We ran r2SCAN+rVV10 on parallel bilayer WSe2 on the sliding pathway with initial state AbA BcB and final state AbA CaC (layers pressed together at 4 GPa, registry given from bottom to top, anions as capital letters) (remark: not checked against measurements) and found that its FK-model line energy of a shear stacking boundary is 1.453 eV/nm, its EDW (tensile wall, FK model) is 2.292 eV/nm and its tensile domain-wall width w from the Frenkel-Kontorova (FK) model is 4.34 nm.

We ran optB86b-vdW on R-stacked bilayer H-MoTe2 along the AbA BcB → AbA CaC sliding path (εxx = εyy = +4%, atomic planes listed from the bottom, A/B/C for anions and a/b/c for cations) (remark: not checked against measurements; sensitive to the choice of valence shells) and found that its FK-model line energy of a shear stacking boundary is 0.859 eV/nm, its EDW (tensile wall, FK model) is 1.401 eV/nm and its tensile domain-wall width w from the Frenkel-Kontorova (FK) model is 4.41 nm.

When a parallel bilayer of BN sliding from Ab Bc to Ab Ca stacking (under a vertical pressure of 8 GPa, sites lettered from the bottom, anions in capitals) is calculated with LDA (remark: not checked against measurements), the FK-model line energy of a shear stacking boundary is 1.332 eV/nm, the EDW (tensile wall, FK model) is 2.155 eV/nm and the tensile domain-wall width w from the Frenkel-Kontorova (FK) model is 5.89 nm.

We ran rev-vdW-DF2 on parallel bilayer MoSe2 on the sliding pathway with initial state AbA BcB and final state AbA CaC (layers pressed together at 0.5 GPa, registry given from bottom to top, anions as capital letters) (remark: not checked against measurements; sensitive to the choice of valence shells) and found that its FK-model line energy of a shear stacking boundary is 1.007 eV/nm, its EDW (tensile wall, FK model) is 1.609 eV/nm and its tensile domain-wall width w from the Frenkel-Kontorova (FK) model is 5.42 nm.

When AP-stacked bilayer HfSe2 along the sliding path from AbC AcB to AbC BaC (εxx = εyy = -4%, atomic planes listed from the bottom, A/B/C for anions and a/b/c for cations) is calculated with rev-vdW-DF2 (remark: not checked against measurements; rough, as the gap is nearly or fully closed; sensitive to the choice of valence shells), the FK-model line energy of a shear stacking boundary is 0.623 eV/nm, the EDW (tensile wall, FK model) is 1.026 eV/nm and the tensile domain-wall width w from the Frenkel-Kontorova (FK) model is 7.16 nm.

When a parallel bilayer of MoSi2N4 sliding from AbBcBbA BcCaCcB to AbBcBbA CaAbAaC stacking (anion positions in capital letters, lowest atomic plane first) is calculated with rev-vdW-DF2 (remark: not checked against measurements; sensitive to the choice of valence shells), the FK-model line energy of a shear stacking boundary is 1.514 eV/nm, the EDW (tensile wall, FK model) is 2.537 eV/nm and the tensile domain-wall width w from the Frenkel-Kontorova (FK) model is 12.32 nm.

We ran optB86b-vdW on a parallel bilayer of WSi2N4 sliding from AbBcBbA BcCaCcB to AbBcBbA CaAbAaC stacking (anion positions in capital letters, lowest atomic plane first) (remark: not checked against measurements; sensitive to the choice of valence shells) and found that its FK-model line energy of a shear stacking boundary is 1.579 eV/nm, its EDW (tensile wall, FK model) is 2.633 eV/nm and its tensile domain-wall width w from the Frenkel-Kontorova (FK) model is 12.35 nm.

We ran rev-vdW-DF2 on AP-stacked bilayer HfS2 along the sliding path from AbC AcB to AbC BaC (εxx = εyy = +4%, atomic planes listed from the bottom, A/B/C for anions and a/b/c for cations) (remark: not checked against measurements; sensitive to the choice of valence shells) and found that its FK-model line energy of a shear stacking boundary is 0.642 eV/nm, its EDW (tensile wall, FK model) is 0.954 eV/nm and its tensile domain-wall width w from the Frenkel-Kontorova (FK) model is 6.78 nm.

When a parallel bilayer of MoS2 sliding from AbA BcB to AbA CaC stacking (at -4% biaxial strain, sites lettered from the bottom, anions in capitals) is calculated with LDA (remark: not checked against measurements), the FK-model line energy of a shear stacking boundary is 1.160 eV/nm, the EDW (tensile wall, FK model) is 1.844 eV/nm and the tensile domain-wall width w from the Frenkel-Kontorova (FK) model is 6.71 nm.

When AP-stacked bilayer SnSe2 along the sliding path from AbC AcB to AbC BaC (layers pressed together at 8 GPa, registry given from bottom to top, anions as capital letters) is calculated with rev-vdW-DF2 (remark: not checked against measurements; sensitive to the choice of valence shells), the FK-model line energy of a shear stacking boundary is 1.517 eV/nm, the EDW (tensile wall, FK model) is 2.457 eV/nm and the tensile domain-wall width w from the Frenkel-Kontorova (FK) model is 2.48 nm.

When AP-stacked bilayer SnS2 along the sliding path from AbC AcB to AbC BaC (εxx = εyy = -4%, atomic planes listed from the bottom, A/B/C for anions and a/b/c for cations) is calculated with r2SCAN+rVV10 (remark: not checked against measurements), the FK-model line energy of a shear stacking boundary is 0.734 eV/nm, the EDW (tensile wall, FK model) is 1.231 eV/nm and the tensile domain-wall width w from the Frenkel-Kontorova (FK) model is 7.66 nm.

When a parallel bilayer of GaS sliding from AbbA BccB to AbbA CaaC stacking (sites lettered from the bottom, anions in capitals) is calculated with r2SCAN+rVV10 (remark: not checked against measurements), the FK-model line energy of a shear stacking boundary is 0.723 eV/nm, the EDW (tensile wall, FK model) is 1.169 eV/nm and the tensile domain-wall width w from the Frenkel-Kontorova (FK) model is 7.36 nm.

When AP-stacked bilayer PtSe2 along the sliding path from AbC AcB to AbC BaC (εxx = εyy = +4%, atomic planes listed from the bottom, A/B/C for anions and a/b/c for cations) is calculated with LDA (remark: not checked against measurements), the FK-model line energy of a shear stacking boundary is 1.084 eV/nm, the EDW (tensile wall, FK model) is 1.673 eV/nm and the tensile domain-wall width w from the Frenkel-Kontorova (FK) model is 4.07 nm.

When parallel bilayer WS2 on the sliding pathway with initial state AbA BcB and final state AbA CaC (εxx = εyy = +4%, atomic planes listed from the bottom, A/B/C for anions and a/b/c for cations) is calculated with rev-vdW-DF2 (remark: not checked against measurements; sensitive to the choice of valence shells), the FK-model line energy of a shear stacking boundary is 0.917 eV/nm, the EDW (tensile wall, FK model) is 1.463 eV/nm and the tensile domain-wall width w from the Frenkel-Kontorova (FK) model is 5.79 nm.

When an antiparallel bilayer of PtS2 sliding from AbC AcB to AbC BaC stacking (at +4% biaxial strain, sites lettered from the bottom, anions in capitals) is calculated with r2SCAN+rVV10 (remark: not checked against measurements), the FK-model line energy of a shear stacking boundary is 1.014 eV/nm, the EDW (tensile wall, FK model) is 1.571 eV/nm and the tensile domain-wall width w from the Frenkel-Kontorova (FK) model is 5.00 nm.

We ran LDA on parallel-stacked bilayer InSe switched from AbbA BccB to AbbA CaaC by interlayer sliding (layers pressed together at 8 GPa, registry given from bottom to top, anions as capital letters) (remark: not checked against measurements) and found that its FK-model line energy of a shear stacking boundary is 1.464 eV/nm, its EDW (tensile wall, FK model) is 2.452 eV/nm and its tensile domain-wall width w from the Frenkel-Kontorova (FK) model is 2.32 nm.

When the AcBbA BcCaB → AcBbA CaAbC sliding pathway of bilayer α-In2Se3 with its four-coordinate sides face to face (εxx = εyy = -1%, atomic planes listed from the bottom, A/B/C for anions and a/b/c for cations) is calculated with rev-vdW-DF2 (remark: not checked against measurements; a layer's own planes slip at some shifts, so it may keep its form only by symmetry; sensitive to the choice of valence shells), the FK-model line energy of a shear stacking boundary is 0.618 eV/nm, the EDW (tensile wall, FK model) is 1.140 eV/nm and the tensile domain-wall width w from the Frenkel-Kontorova (FK) model is 6.58 nm.

When AP-stacked bilayer ZrSe2 along the sliding path from AbC AcB to AbC BaC (εxx = εyy = -4%, atomic planes listed from the bottom, A/B/C for anions and a/b/c for cations) is calculated with optB86b-vdW (remark: not checked against measurements; rough, as the gap is nearly or fully closed; sensitive to the choice of valence shells), the FK-model line energy of a shear stacking boundary is 0.607 eV/nm, the EDW (tensile wall, FK model) is 1.021 eV/nm and the tensile domain-wall width w from the Frenkel-Kontorova (FK) model is 7.26 nm.

When parallel-stacked bilayer GaSe switched from AbbA BccB to AbbA CaaC by interlayer sliding (anion positions in capital letters, lowest atomic plane first) is calculated with optB86b-vdW (remark: not checked against measurements; sensitive to the choice of valence shells), the FK-model line energy of a shear stacking boundary is 0.671 eV/nm, the EDW (tensile wall, FK model) is 1.079 eV/nm and the tensile domain-wall width w from the Frenkel-Kontorova (FK) model is 6.76 nm.

When a bilayer of α-In2Se3-type Ga2Se3 (fourfold side up) on α-In2Se3-type Ga2Se3 (fourfold side down) sliding from AbBcA BaCcB to AbBcA CbAaC stacking (anion positions in capital letters, lowest atomic plane first) is calculated with r2SCAN+rVV10 (remark: not checked against measurements), the FK-model line energy of a shear stacking boundary is 0.732 eV/nm, the EDW (tensile wall, FK model) is 1.320 eV/nm and the tensile domain-wall width w from the Frenkel-Kontorova (FK) model is 7.44 nm.

We ran optB86b-vdW on a bilayer of α-In2Se3-type Ga2S3 (fourfold side up) on α-In2Se3-type Ga2S3 (fourfold side down) sliding from AbBcA BaCcB to AbBcA CbAaC stacking (anion positions in capital letters, lowest atomic plane first) (remark: not checked against measurements; sensitive to the choice of valence shells) and found that its FK-model line energy of a shear stacking boundary is 0.702 eV/nm, its EDW (tensile wall, FK model) is 1.283 eV/nm and its tensile domain-wall width w from the Frenkel-Kontorova (FK) model is 7.11 nm.